First-principles data

Calculations on gaseous CHI (name: iodomethylene) with binary-encounter-Bethe (BEB) theory on G0W0 levels//ωB97X-D3(BJ) (remark: not checked against measurements; a ground state's spin is unsure) yield a total electron-impact ionization cross section at 10 eV of 0.150 Å², a total electron-impact ionization cross section at 12 eV of 0.717 Å², a total electron-impact ionization cross section at 15 eV of 2.09 Å², a total electron-impact ionization cross section at 20 eV of 4.01 Å², a total electron-impact ionization cross section at 30 eV of 6.36 Å² and a total electron-impact ionization cross section at 50 eV of 7.81 Å².
With binary-encounter-Bethe (BEB) theory on G0W0 levels//ωB97X-D3(BJ), we obtain for gaseous VOCl (name: chlorooxovanadium) (remark: not checked against measurements) a total electron-impact ionization cross section at 10 eV of 0.0346 Å², a total electron-impact ionization cross section at 12 eV of 0.269 Å², a total electron-impact ionization cross section at 15 eV of 1.54 Å², a total electron-impact ionization cross section at 20 eV of 3.59 Å², a total electron-impact ionization cross section at 30 eV of 6.18 Å² and a total electron-impact ionization cross section at 50 eV of 8.33 Å².
Calculations on gaseous RuH(PF3) (name: hydrido(trifluorophosphine)ruthenium) with binary-encounter-Bethe (BEB) theory on Hartree-Fock orbitals with an ωB97M-V threshold (remark: not checked against measurements) yield a total electron-impact ionization cross section at 10 eV of 0.144 Å², a total electron-impact ionization cross section at 12 eV of 0.715 Å² and a total electron-impact ionization cross section at 15 eV of 1.92 Å².
Calculations on gaseous V(O)H (name: hydridooxovanadium) with binary-encounter-Bethe (BEB) theory on G0W0 levels//ωB97X-D3(BJ) (remark: not checked against measurements) yield a total electron-impact ionization cross section at 10 eV of 0.105 Å², a total electron-impact ionization cross section at 12 eV of 0.511 Å², a total electron-impact ionization cross section at 15 eV of 1.49 Å², a total electron-impact ionization cross section at 20 eV of 2.89 Å², a total electron-impact ionization cross section at 30 eV of 4.59 Å² and a total electron-impact ionization cross section at 50 eV of 5.95 Å².
With binary-encounter-Bethe (BEB) theory on G0W0 levels//ωB97X-D3(BJ), we obtain for gaseous SnMe2(NH2)2 (name: diamidodimethyltin) (remark: not checked against measurements) a total electron-impact ionization cross section at 10 eV of 0.146 Å², a total electron-impact ionization cross section at 12 eV of 0.935 Å², a total electron-impact ionization cross section at 15 eV of 2.68 Å², a total electron-impact ionization cross section at 20 eV of 6.52 Å², a total electron-impact ionization cross section at 30 eV of 11.7 Å² and a total electron-impact ionization cross section at 50 eV of 15.7 Å².
With binary-encounter-Bethe (BEB) theory on G0W0 levels//ωB97X-D3(BJ), we obtain for gaseous AsH2(NHMe) (name: (methylamino)arsine) (remark: not checked against measurements) a total electron-impact ionization cross section at 10 eV of 0.0916 Å², a total electron-impact ionization cross section at 12 eV of 0.731 Å², a total electron-impact ionization cross section at 15 eV of 1.97 Å², a total electron-impact ionization cross section at 20 eV of 4.41 Å², a total electron-impact ionization cross section at 30 eV of 7.78 Å² and a total electron-impact ionization cross section at 50 eV of 10.2 Å².
Calculations on gaseous TiF2(NH2) (name: amidodifluorotitanium) with binary-encounter-Bethe (BEB) theory on G0W0 levels//ωB97X-D3(BJ) (remark: not checked against measurements) yield a total electron-impact ionization cross section at 10 eV of 0.0716 Å², a total electron-impact ionization cross section at 12 eV of 0.303 Å², a total electron-impact ionization cross section at 15 eV of 0.801 Å², a total electron-impact ionization cross section at 20 eV of 2.48 Å², a total electron-impact ionization cross section at 30 eV of 5.02 Å² and a total electron-impact ionization cross section at 50 eV of 7.47 Å².
Calculations on gaseous FeCl(CO)3 (name: tricarbonylchloroiron) with binary-encounter-Bethe (BEB) theory on G0W0 levels//ωB97X-D3(BJ) (remark: not checked against measurements; a ground state's spin is unsure) yield a total electron-impact ionization cross section at 10 eV of 0.198 Å², a total electron-impact ionization cross section at 12 eV of 0.872 Å², a total electron-impact ionization cross section at 15 eV of 2.14 Å², a total electron-impact ionization cross section at 20 eV of 4.74 Å², a total electron-impact ionization cross section at 30 eV of 9.53 Å² and a total electron-impact ionization cross section at 50 eV of 14.1 Å².